formula & symmetry & system & theory & remark & isotropic ⁹¹Zr hyperfine coupling a [MHz] \\
\hline
monoclinic ZrO$_2$ & - & C–Si complex (C$_{O}$–Si$_{Zr}$), charge +3, spin 1/2, on the O site with 3 Zr at a mean 2.09 Å, about C1 symmetry, nucleus: Zr with 6 O at 2.02 to 2.26 Å and 1 C at 2.73 Å, 2.73 Å from the atom with the most spin & PBEsol on HSE06 geometries & the isotropic part is numerically unsure by about 3 MHz; the isotropic part lacks core polarization & 12.6 \\
w-AlN & - & Ti–Zr complex (Ti$_{Al}$–Zr$_{Al}$), charge +1, spin 1/2, about Cs symmetry, nucleus: Zr with 5 N at 2.03 to 2.87 Å, part of the defect, 3.12 Å from the atom with the most spin & r2SCAN on HSE06 geometries & hardly checked against measurements for such a metal; the isotropic part is numerically unsure by about 3 MHz; the isotropic part lacks core polarization; in a test radical the isotropic part was over 25% off the all-electron value & 8.29 \\
HfZrO$_4$ & Pc & S incorporated on the O sublattice, polar orthorhombic phase, Hf and Zr in alternate (001) planes, charge +3, spin 1/2, on the O site with 2 Hf and 1 Zr at a mean 2.11 Å, about C1 symmetry, nucleus: Zr with 7 O at 1.97 to 2.37 Å, 4.38 Å from the atom with the most spin & PBEsol on HSE06 geometries & this charge is never the stable one; the isotropic part is numerically unsure by about 3 MHz; the isotropic part lacks core polarization & -2.68 \\
monoclinic HfO$_2$ & - & Lu–Zr complex (Lu$_{Hf}$–Zr$_{Hf}$), charge +1, spin 1, about C1 symmetry, nucleus: Zr with 7 O at 2.07 to 2.18 Å, part of the defect, 3.69 Å from the atom with the most spin & r2SCAN on HSE06 geometries & the isotropic part is numerically unsure by about 3 MHz; the isotropic part lacks core polarization; in a test radical the isotropic part was over 25% off the all-electron value & 5.47 \\
ZrSiO4 & I41/amd & N on O's site next to a vacancy of O, charge 0, spin 1/2, about Cs symmetry, nucleus: Zr with 6 O at 2.07 to 2.27 Å and 1 N at 2.12 Å, 3.06 Å from the atom with the most spin & hybrid DFT (HSE06) & this charge is never the stable one; the isotropic part is numerically unsure by about 3 MHz; the isotropic part lacks core polarization & 13.0 \\
sapphire (Al$_2$O$_3$) & - & Y–Zr complex (Y$_{Al}$–Zr$_{Al}$), charge -1, spin 1, about C1 symmetry, nucleus: Zr with 6 O at 2.09 to 2.22 Å, part of the defect and with the most spin & r2SCAN on HSE06 geometries & hardly checked against measurements for such a metal; much of the isotropic part may be the PAW potential's error; the isotropic part is numerically unsure by about 3 MHz; the orbital term is left out, and may be large; the isotropic part lacks core polarization; in a test radical the isotropic part was over 25% off the all-electron value & 52.8 \\